Simulation summary

* GaAsO3 (No. 160): LDA static relative permittivity 9.9
* C6H2F4O2 (No. 14), pressurized to 0.5 GPa: LDA calculated smallest direct gap 2.740 eV
* NaLi2AcBi2 (P-3m1): mBEEF mean atomic volume 26.6 Å³/atom
* Sr2SiCN4 (No. 12), (001) plane strained biaxially by -2.4%, remaining dimensions unchanged: WC calculated smallest direct gap 1.713 eV